| compound | space group | method | remark | formation energy [eV/atom] |
|---|---|---|---|---|
| PbRbI2Br | P4/mmm, #123 | r2SCAN meta-GGA | doubtful: it includes the strain energy of another functional's geometry | -1.32 |